* La2FeGe4 in Amm2, neutral Ge vacancy (site 1 of 4), 35-atom cell: DFT-r2SCAN DOS within ~0.4 eV of E_F 0.482 states/eV per atom, spin polarization near the Fermi level -25.42 %, total spin moment m_s of the cell 13.47 μ_B, largest atomic spin magnetic moment 2.579 μ_B
* ScHfRuCo in F-43m, Rh substituting for Co, 1 in 8: DFT-PBEsol (remark: doubtful) energy of substitution -1.2 eV